Computed values

Co3Zn (R-3m), (10-10) surface, 5.8 Å film by r2SCAN → magnetic moment 1.4 μB/atom
Sc5GeTe4(100) surface (I4/m), 13.7 Å film by r2SCAN → mean distance to the nearest neighbour 2.757 Å, distance between the film's outermost nuclei 13.40 Å, shortest distance between two atoms 2.626 Å
SrCuInSe3 (Cmcm) by HSE06 → calculated band gap 0.9 eV
Ti3Ru (P4/mmm), (110) surface, 8.6 Å film by WC → density of states within about 0.2 eV of the Fermi level 0.977 states/eV per atom